a bilayer of GaSe-type GaInS2 (S-In-Ga-S from the bottom) on SnS2 with its upper layer shifted 5/6 of the cell's long diagonal from AbC CbbC stacking (letters read from the bottom, capitals for anions, all layers strained to one lattice, AbC AccA stacking at 1/3) was studied in r2SCAN+rVV10 (remark: not checked against measurements), where its energy relative to AbC AccA stacking equals 46.85 meV per unit cell, its perpendicular distance between facing atomic planes of neighbouring layers equals 3.470 Å and its electrostatic potential offset between vacuum plateaus (top minus bottom) equals 419.1 mV.